Compound & System & Theory & Remark & Result \\
\hline
bare beta-Ga2O3(010) & reaction GaCl3* + NMe3(g) → GaCl3(NMe3)* at a top Ga atom (originally bonded to 3 O), periodic surface cell, 1.37 nm² in area & ωB97M-V//r²SCAN+rVV10 & not checked against measurements; a state may be metastable; the surface is metastable, as it has a lower form & ligand-uptake reaction energy -0.94 eV \\
distorted, bare (100) slab of cubic TaN & Si atom (bonded to 2 H and 2 N, and to N of the surface) of intact adsorbed SiH2(NEt2)2, surface coverage 0.65 nm⁻² & RPBE ΔSCF on r²SCAN+rVV10 geometries & its lab check passed, but had no case like this; the thin slab distorts; the surface is metastable, as it has a lower form; the slab is probably too thin, so it may be 0.4 eV off & BE(Si 2p3/2) relative to the Fermi edge with single-line experimental calibration 102.12 eV \\
Pd impurity at the bcc-Mo Σ11(332)[1-10] STGB & segregation site: most open Mo, boundary area per solute atom = 0.93 nm² & r²SCAN & this method missed its lab check & energy change on moving the solute from a substitutional site in bulk Mo to the segregation site -0.81 eV \\
chlorinated monoclinic HfO2(-111), with 2.3 terminal Cl and 6.9 bridging Cl per nm² & one impact of a neutral 50 eV Ar atom, incident along the normal, on a line that passes 0.48 Å from Cl 1.1 Å above the top and 1.72 Å from Hf 0.6 Å below the top, slab at 0 K, depths below the host's highest atom, negative above it & r²SCAN molecular dynamics & one trajectory, not a mean & projectile dNN (t = 39.7 fs) 2.39 Å; projectile dNN (t = 92.7 fs) 2.28 Å; projectile dNN (t = 131.1 fs) 2.92 Å; projectile dNN (t = 165.2 fs) 3.02 Å; projectile dNN (t = 201.2 fs) 3.93 Å \\